Computed values

When KNa4H5 [C2/m, No. 12] is calculated with r2SCAN, the atomic volume is 15.6 Å^3/atom.